Simulation summary

| Crystal | Symmetry | Method | Remark | Highest optical phonon frequency at Γ [cm⁻¹] |
|---|---|---|---|---|
| cobalt nickel platinum germanide CoNi3PtGe | P3m1, trigonal | MACE-MPA-0 (machine-learned potential) | without LO-TO splitting | 265 |